First-principles data

crystal; space group; functional; permittivity at 633 nm (ε1); permittivity at 633 nm (ε2)
orthorhombic Sr3PdAu2; No. 65; r2SCAN; -3.6; 11
tetragonal YPdAuSi2; No. 119; r2SCAN; -0.81; 15
Sc2CoRh; P4/mmm; r2SCAN; 2.2; 12
tetragonal Sc3Ag2Al; No. 123; r2SCAN; -4.2; 16